Relaxed structures from a DFT study of Cu on Al's site at the Al core of the 90° Shockley partial in AlAs (F-43m)

They can include metastable forms and reference structures, such as a clean host or a free molecule. Learned potentials proposed many of the starting structures, and made any amorphous part.

The host after the guest has left (288 Al and 288 As atoms), relaxed in r2SCAN:
576
Lattice="19.6482 -19.728 0.0167 22.0094 19.728 -0.0284 0 0 16.0645" pbc="T T T"
As 20.425 -16.851 0.019
Al 22.709 -16.002 0.025
As 15.674 -13.572 0.011
As 22.619 -13.547 0.018
Al 17.994 -12.742 0.016
Al 24.896 -12.664 0.01
As 10.99 -10.275 0.02
As 17.978 -10.278 0.011
As 24.891 -10.223 0.008
Al 20.299 -9.448 0.012
As 20.349 -6.987 0.009
As 27.232 -6.978 0.01
Al 15.73 -6.173 0.002
Al 29.548 -6.196 0.027
Al 8.683 -6.057 0.018
Al 22.67 -6.147 0.011
As 22.808 -3.688 0.009
As 29.61 -3.739 0.024
As 8.694 -3.538 0.023
Al 3.835 -2.861 0.019
Al 18.225 -2.886 0.002
Al 25.14 -2.853 0.015
As 18.556 -0.437 0.006
Al 1.102 0.423 0.029
Al 20.895 0.419 0.014
As 35.464 2.818 -0.011
As 21.175 2.873 0.001
As 7.554 3.058 0.007
Al 16.586 3.676 -0.009
Al 23.518 3.714 0.009
Al 37.782 3.689 -0.016
As 16.698 6.13 -0.001
As 30.641 6.125 0.015
As 23.632 6.178 0.004
Al 19.01 6.969 -0.002
Al 25.97 6.996 0.012
Al 32.983 6.957 -0.002
As 12.148 9.431 -0.001
As 19.051 9.427 0.001
As 26.017 9.472 0.002
Al 14.465 10.195 0.006
Al 21.356 10.273 -0.005
Al 28.35 10.307 0.01
As 14.451 12.625 0.026
As 21.329 12.736 -0.012
As 28.359 12.798 -0.004
Al 23.638 13.567 -0.011
As 23.534 16.031 -0.021
As 3.466 -0.406 0.096
Al 7.534 0.672 0.107
Al 30.63 3.64 0.06
Al 31.939 -3.028 0.161
As 32.488 -0.623 0.552
As 34.787 -0.632 1.689
As 12.308 -3.663 1.942
As 15.028 -0.412 1.94
Al 10.99 0.632 1.871
As 16.963 -16.858 2.015
Al 19.267 -16.019 2.027
As 19.164 -13.561 2.023
As 26.04 -13.453 2.02
Al 14.467 -12.787 2.022
Al 21.469 -12.726 2.028
As 14.478 -10.3 2.018
As 21.453 -10.269 2.019
As 28.33 -10.241 2.009
Al 16.812 -9.465 2.021
Al 30.645 -9.489 2.02
Al 9.826 -9.42 2.032
Al 23.756 -9.421 2.023
As 30.637 -7.062 2.032
As 16.868 -6.992 2.022
As 23.803 -6.969 2.017
As 9.849 -6.915 2.029
Al 19.207 -6.166 2.019
Al 12.213 -6.138 1.983
Al 26.116 -6.145 2.02
As 19.348 -3.704 2.02
As 26.232 -3.692 2.021
As 5.081 -3.647 2.025
Al 35.149 -3.057 1.98
Al 14.704 -2.865 1.99
Al 21.694 -2.858 2.018
Al 28.556 -2.891 2.048
Al 7.419 -2.798 2.045
As 22.039 -0.409 2.007
As 28.86 -0.44 2.018
Al 17.396 0.404 1.975
Al 24.422 0.42 1.994
Al 39.304 0.414 1.988
As 4.205 2.894 2.022
As 17.707 2.851 1.994
As 24.686 2.877 2.002
As 10.865 3.019 1.999
Al 34.166 3.559 2.002
Al 20.034 3.696 2
Al 27.065 3.662 2.025
Al 13.213 3.752 1.995
Al 6.425 3.852 2.042
As 27.136 6.143 2.011
As 34.143 6.067 1.994
As 13.263 6.188 2.001
As 20.155 6.155 2.004
Al 29.483 6.948 2.041
Al 15.582 6.964 2.009
Al 22.474 6.997 2.007
Al 8.695 7.058 1.98
As 15.602 9.406 2.022
As 29.513 9.445 2.016
As 22.521 9.462 2.003
Al 17.899 10.245 2.006
Al 24.843 10.294 2.005
As 17.867 12.698 2.004
As 24.83 12.765 1.997
Al 20.156 13.546 1.994
Al 27.154 13.603 2.002
As 20.045 16.003 1.981
Al 22.329 16.847 1.983
As 21.995 19.302 1.993
Al 32.954 -6.35 2.066
Al 4.637 0.459 2.087
As 31.743 2.799 2.086
As 32.926 -3.953 2.151
As 7.119 -0.321 2.241
Al 31.151 0.389 2.307
As 11.75 -0.454 3.876
As 38.089 -0.424 3.929
Al 35.607 0.331 3.882
As 20.431 -16.851 4.032
As 15.66 -13.601 4.024
As 22.623 -13.549 4.036
Al 17.982 -12.76 4.029
As 10.989 -10.293 4.033
As 17.978 -10.293 4.024
As 24.891 -10.242 4.033
Al 20.298 -9.456 4.027
Al 13.318 -9.443 4.024
Al 27.197 -9.43 4.023
As 13.355 -6.953 4.018
As 20.357 -6.995 4.021
As 27.22 -6.992 4.028
Al 29.529 -6.207 4.04
Al 15.707 -6.145 4.023
Al 22.675 -6.146 4.025
Al 8.682 -6.043 4.043
As 36.278 -3.765 4.031
As 15.814 -3.669 4.032
As 22.818 -3.691 4.02
Al 3.814 -2.875 4.028
Al 11.168 -2.859 3.971
Al 18.192 -2.868 4.017
Al 25.148 -2.849 4.039
As 3.466 -0.419 4.037
As 18.476 -0.414 4.016
As 25.495 -0.407 4.025
Al 1.123 0.424 4.005
Al 14.06 0.417 4.024
Al 20.856 0.418 3.997
As 35.408 2.803 3.991
As 14.297 2.869 3.989
As 21.174 2.87 4
As 7.521 3.061 4.044
Al 16.611 3.689 4.008
Al 23.521 3.702 4.007
Al 37.746 3.653 3.986
As 16.707 6.141 4.016
As 23.633 6.17 4.007
As 9.835 6.292 3.991
Al 32.98 6.932 4.013
Al 12.151 7.029 4.013
Al 19.017 6.972 4.012
Al 25.971 6.991 4.013
As 19.051 9.427 4.01
As 12.15 9.459 4.014
As 26.017 9.469 4.009
Al 14.468 10.214 4.039
Al 21.355 10.27 4.01
Al 28.35 10.304 4.018
As 21.323 12.73 4.001
As 28.36 12.798 4.009
Al 16.717 13.512 4.016
Al 23.629 13.559 4.001
As 23.519 16.02 3.989
Al 18.873 16.864 3.976
Al 22.716 -16.003 4.056
Al 24.906 -12.686 4.051
As 29.569 -3.778 4.064
As 8.701 -3.514 4.058
Al 31.851 -2.96 4.126
As 32.291 -0.618 4.107
Al 27.882 0.361 4.143
As 28.208 2.833 4.052
Al 30.612 3.591 4.122
Al 9.799 3.874 4.058
As 30.641 6.091 4.065
As 14.449 12.641 4.068
Al 8.031 0.69 4.381
Al 10.332 0.644 5.526
Al 39.291 0.401 5.932
As 16.942 -16.869 6.024
Al 19.253 -16.034 6.038
As 19.158 -13.572 6.037
Al 14.488 -12.766 6.032
Al 21.464 -12.734 6.044
As 14.488 -10.289 6.026
As 21.449 -10.275 6.036
As 28.335 -10.234 6.032
Al 16.818 -9.462 6.026
Al 30.651 -9.469 6.039
Al 9.824 -9.43 6.041
Al 23.751 -9.421 6.038
As 16.873 -6.995 6.016
As 23.8 -6.97 6.034
As 30.649 -7.038 6.048
As 9.841 -6.929 6.045
Al 19.208 -6.168 6.021
Al 12.192 -6.102 6.035
Al 26.114 -6.142 6.035
As 5.014 -3.707 6.032
As 19.344 -3.709 6.011
As 26.237 -3.698 6.045
As 12.253 -3.607 6.05
Al 21.683 -2.862 6.016
Al 35.136 -2.912 6.037
As 34.876 -0.464 6.036
As 21.988 -0.412 5.994
Al 24.329 0.429 5.999
As 4.196 2.885 6.048
As 17.727 2.855 6.013
As 24.659 2.883 6.019
As 10.967 2.974 5.982
Al 34.223 3.622 6.035
Al 20.049 3.691 6.012
Al 27.029 3.695 6.033
Al 13.258 3.757 6.01
As 34.174 6.11 6.02
As 13.284 6.197 6.007
As 20.162 6.152 6.017
As 27.118 6.166 6.028
Al 15.594 6.98 6.03
Al 22.48 6.986 6.016
Al 8.693 7.061 6.014
As 15.612 9.42 6.043
As 22.515 9.449 6.015
As 29.505 9.449 6.03
Al 17.911 10.246 6.019
Al 24.834 10.271 6.017
As 17.881 12.692 6.012
As 24.804 12.736 6.009
Al 20.162 13.557 6.006
Al 27.122 13.56 6.013
As 20.048 16.017 5.985
Al 22.334 16.856 5.996
As 22.021 19.315 5.985
As 26.048 -13.492 6.063
Al 32.951 -6.262 6.088
As 32.916 -3.837 6.142
Al 7.318 -2.82 6.056
Al 14.666 -2.818 6.054
Al 28.537 -2.8 6.056
As 6.741 -0.416 6.15
As 29.118 -0.446 6.077
Al 4.471 0.427 6.094
Al 17.355 0.41 6.052
As 31.892 2.754 6.134
Al 6.448 3.793 6.083
Al 29.468 6.96 6.051
As 14.961 -0.363 6.152
Al 32.449 0.312 6.294
As 10.193 -0.421 7.757
Al 27.782 0.373 7.897
Al 36.015 0.399 7.945
As 20.421 -16.857 8.05
As 15.674 -13.573 8.043
Al 17.994 -12.745 8.044
As 17.978 -10.282 8.037
As 24.892 -10.232 8.046
Al 13.317 -9.461 8.033
Al 20.297 -9.45 8.04
Al 27.199 -9.419 8.038
As 13.371 -6.981 8.016
As 20.346 -6.99 8.034
As 27.23 -6.977 8.043
Al 15.721 -6.172 8.024
Al 22.662 -6.145 8.035
As 36.298 -3.801 8.012
As 15.857 -3.712 8.011
As 22.787 -3.69 8.031
Al 18.218 -2.881 8.022
Al 10.842 -2.809 7.958
Al 25.108 -2.847 8.024
As 18.569 -0.437 7.996
As 25.412 -0.401 8.018
As 38.319 -0.441 8.008
Al 20.89 0.422 8.003
As 28.177 2.837 8.035
As 35.468 2.827 8.039
As 7.617 2.886 8.036
As 21.181 2.873 8.024
As 14.397 3.014 8.022
Al 23.518 3.708 8.027
Al 37.782 3.694 8.017
Al 9.861 3.802 7.992
Al 16.686 3.757 8.027
As 9.842 6.238 8
As 16.751 6.195 8.034
As 23.626 6.17 8.03
Al 32.967 6.936 8.024
Al 12.152 7.009 8.016
Al 19.05 7.003 8.028
Al 25.96 6.984 8.037
As 12.153 9.441 8.019
As 19.069 9.452 8.029
As 25.996 9.452 8.031
Al 14.461 10.231 8.049
Al 21.37 10.283 8.024
Al 28.326 10.266 8.039
As 21.33 12.741 8.016
As 28.302 12.737 8.027
Al 16.73 13.488 8.02
Al 23.636 13.565 8.018
As 23.524 16.025 8.007
Al 18.9 16.824 8.01
Al 22.708 -16.013 8.065
As 22.621 -13.554 8.053
Al 24.903 -12.677 8.056
As 10.981 -10.291 8.052
Al 29.543 -6.193 8.054
Al 8.611 -6.142 8.054
As 8.524 -3.679 8.065
As 29.596 -3.748 8.06
Al 3.818 -2.865 8.051
As 3.455 -0.415 8.134
Al 1.11 0.417 8.058
Al 7.912 0.411 8.127
Al 30.585 3.575 8.088
As 30.631 6.079 8.054
As 14.438 12.669 8.081
Al 31.91 -3.027 8.215
Al 13.958 0.617 8.258
As 32.415 -0.619 8.688
Al 11.648 0.627 9.411
As 34.729 -0.618 9.764
As 12.271 -3.593 9.897
As 16.976 -16.852 10.046
As 26.057 -13.517 10.041
Al 14.463 -12.789 10.049
As 14.475 -10.305 10.043
As 21.447 -10.27 10.048
As 28.331 -10.251 10.037
Al 16.81 -9.472 10.044
Al 30.652 -9.505 10.042
Al 23.749 -9.422 10.049
As 30.647 -7.082 10.047
As 16.867 -7.004 10.038
As 23.788 -6.972 10.045
Al 19.201 -6.172 10.041
Al 26.1 -6.157 10.045
Al 12.198 -6.086 9.989
As 19.338 -3.71 10.037
As 26.189 -3.703 10.04
Al 35.151 -3.038 10.023
Al 21.674 -2.859 10.038
Al 14.715 -2.84 9.999
As 28.756 -0.452 9.982
As 15.278 -0.441 10.03
As 21.969 -0.407 10.034
Al 17.552 0.402 10.037
Al 24.304 0.441 10.015
Al 39.365 0.428 10.018
As 4.218 2.875 10.048
As 10.958 2.948 9.976
As 17.759 2.86 10.032
As 24.661 2.889 10.045
Al 34.173 3.566 10.035
Al 20.066 3.703 10.039
Al 27.037 3.685 10.044
Al 6.474 3.764 10.015
Al 13.227 3.81 10.004
As 34.132 6.069 10.03
As 13.291 6.239 10.036
As 20.173 6.161 10.037
As 27.123 6.158 10.05
Al 8.696 7.047 9.999
Al 15.605 6.992 10.039
Al 22.485 6.999 10.04
As 29.511 9.438 10.047
As 22.523 9.461 10.035
Al 17.915 10.252 10.04
Al 24.84 10.289 10.038
As 17.882 12.7 10.035
As 24.818 12.756 10.031
Al 20.17 13.544 10.029
Al 27.138 13.588 10.036
As 20.064 15.999 10.017
Al 22.346 16.844 10.022
As 22.036 19.3 10.041
Al 19.277 -16.016 10.057
As 19.166 -13.559 10.053
Al 21.469 -12.727 10.055
Al 9.825 -9.42 10.063
As 9.847 -6.919 10.056
Al 32.944 -6.305 10.133
As 5.046 -3.67 10.063
Al 28.503 -2.911 10.05
Al 7.366 -2.795 10.106
Al 4.657 0.435 10.117
As 31.737 2.764 10.15
Al 29.477 6.943 10.065
As 15.617 9.429 10.05
As 32.899 -3.879 10.251
As 7.044 -0.341 10.28
Al 31.019 0.386 10.427
As 11.809 -0.392 11.712
As 38.141 -0.428 11.944
Al 35.747 0.403 11.86
Al 24.905 -12.705 12.045
Al 27.183 -9.468 12.048
Al 13.318 -9.437 12.041
As 13.357 -6.949 12.012
Al 15.715 -6.164 12.042
As 29.485 -3.913 12.041
As 15.838 -3.7 12.026
As 22.784 -3.693 12.049
Al 18.211 -2.875 12.044
Al 25.106 -2.863 12.047
Al 11.218 -2.774 11.962
As 25.371 -0.408 12.041
Al 14.112 0.384 11.988
Al 27.688 0.409 11.971
As 35.446 2.848 12.018
As 14.309 2.858 11.993
Al 16.614 3.681 12.026
Al 37.784 3.686 12.014
Al 9.839 3.837 11.976
As 16.718 6.135 12.042
As 9.846 6.266 11.999
Al 32.977 6.946 12.044
Al 12.152 7.034 12.035
Al 19.024 6.969 12.043
As 19.059 9.423 12.043
As 12.15 9.461 12.05
As 26.02 9.482 12.046
Al 21.362 10.267 12.044
Al 28.354 10.316 12.046
As 21.332 12.726 12.037
As 28.37 12.81 12.039
Al 16.732 13.498 12.046
Al 23.637 13.557 12.039
As 23.529 16.017 12.033
Al 18.893 16.847 12.006
As 20.437 -16.852 12.064
Al 22.723 -16.01 12.065
As 15.67 -13.579 12.054
As 22.62 -13.557 12.063
Al 17.992 -12.748 12.058
As 10.987 -10.284 12.067
As 17.978 -10.286 12.054
As 24.877 -10.263 12.052
Al 20.296 -9.454 12.055
As 20.345 -6.994 12.05
As 27.185 -7.037 12.053
Al 29.505 -6.326 12.055
Al 22.66 -6.15 12.052
Al 8.695 -6.022 12.067
As 36.298 -3.777 12.05
As 8.736 -3.494 12.077
Al 3.822 -2.876 12.068
As 3.481 -0.42 12.084
As 18.577 -0.43 12.084
Al 1.148 0.427 12.056
Al 20.904 0.424 12.07
As 28.191 2.843 12.075
As 21.183 2.878 12.056
As 7.563 3.011 12.053
Al 23.518 3.719 12.052
As 30.634 6.104 12.099
As 23.634 6.184 12.051
Al 25.969 7.007 12.052
Al 14.471 10.205 12.065
As 14.461 12.633 12.096
Al 31.707 -3.05 12.248
Al 30.609 3.612 12.152
Al 8.107 0.631 12.357
As 31.176 -0.632 12.754
Al 10.465 0.643 13.452
As 28.896 -0.607 13.845
As 34.845 -0.487 13.892
Al 12.218 -6.122 14.04
As 12.315 -3.644 14.013
Al 28.48 -3.027 14.047
Al 14.715 -2.878 14.048
Al 35.136 -2.95 14.036
Al 39.307 0.413 13.97
As 10.941 2.994 13.97
Al 13.235 3.75 13.988
Al 6.435 3.83 14.026
As 13.279 6.189 14.033
As 34.189 6.151 14.049
Al 8.703 7.042 14.018
Al 15.592 6.961 14.048
Al 17.912 10.232 14.05
As 17.889 12.68 14.043
As 24.822 12.749 14.049
Al 20.169 13.55 14.039
Al 27.145 13.578 14.047
As 20.058 16.012 14.018
Al 22.342 16.855 14.032
As 22.025 19.314 14.019
As 16.953 -16.86 14.055
Al 19.265 -16.027 14.068
As 19.157 -13.567 14.07
As 26.044 -13.47 14.072
Al 14.504 -12.743 14.063
Al 21.463 -12.735 14.069
As 14.493 -10.27 14.052
As 21.44 -10.278 14.066
As 28.335 -10.252 14.06
Al 16.825 -9.455 14.061
Al 30.65 -9.488 14.078
Al 9.829 -9.413 14.076
Al 23.743 -9.436 14.06
As 30.645 -7.057 14.086
As 16.875 -6.991 14.052
As 23.777 -6.987 14.062
As 9.858 -6.91 14.071
Al 32.954 -6.306 14.111
Al 19.21 -6.168 14.06
Al 26.09 -6.191 14.064
As 5.058 -3.685 14.073
As 19.348 -3.709 14.054
As 26.163 -3.743 14.063
Al 21.688 -2.861 14.065
Al 7.386 -2.831 14.091
As 15.076 -0.433 14.07
As 22.012 -0.412 14.077
Al 4.492 0.438 14.122
Al 17.433 0.405 14.076
Al 24.341 0.444 14.071
As 4.201 2.89 14.07
As 17.709 2.854 14.051
As 24.659 2.895 14.064
Al 20.038 3.695 14.059
Al 27.022 3.704 14.062
Al 34.265 3.68 14.063
As 20.157 6.154 14.058
As 27.121 6.174 14.064
Al 22.477 6.992 14.059
Al 29.466 6.986 14.083
As 15.616 9.398 14.066
As 22.52 9.455 14.055
As 29.509 9.472 14.061
Al 24.842 10.283 14.056
As 32.921 -3.874 14.166
As 6.814 -0.407 14.176
As 31.935 2.826 14.16
Al 32.615 0.435 14.4
As 11.341 -0.323 15.748
Al 35.961 0.379 15.878
As 13.379 -6.98 16.047
As 36.295 -3.805 16.024
Al 11.123 -2.8 16.007
As 25.558 -0.407 16.01
As 38.277 -0.441 16.004
Al 13.865 0.443 15.992
Al 27.954 0.417 16.014
As 14.248 2.877 16.032
As 28.233 2.865 16.041
Al 9.86 3.816 15.982
As 9.833 6.242 16.034
Al 12.15 6.998 16.044
Al 16.729 13.479 16.042
Al 18.894 16.824 16.028
Al 13.329 -9.456 16.068
Al 27.203 -9.423 16.066
As 15.862 -3.711 16.059
